Calculated properties

According to r²SCAN + SOC, negative charge carriers (e⁻) in aluminium nitride [R3m] has a highest power factor over relaxation time (300 K) of 8.7 ×10¹⁰ W/(m K² s), a highest power factor over relaxation time (600 K) of 23 ×10¹⁰ W/(m K² s) and a highest power factor over relaxation time (900 K) of 38 ×10¹⁰ W/(m K² s).
According to r2SCAN, BaMg$_{4}$In$_{8}$ [I4/mmm] has an electron phonon coupling lambda of 0.59, a three lowest branches share of lambda of 18 %, a superconducting temperature of 1.3 K, a superconducting temperature anisotropic of 1.3 K, a superconducting temperature by McMillan's formula of 1.4 K and a superconducting temperature by Allen and Dynes formula of 1.5 K.
At the r²SCAN+U level, Ba$_{4}$FeRuO$_{8}$ [Cmmm] (temperature: 300 K) shows a frequency below which heat is carried (50%) of 53 cm-1 and a frequency below which heat is carried (90%) of 169 cm-1.
At the r2SCAN level, MgCdGe$_{2}$P$_{4}$ [I$\bar{4}$] (temperature: 600 K) shows a median free path (heat carriers) of 120 nm, a median speed (heat carriers) of 2.7 km/s and a median lifetime (heat carriers) of 37 ps.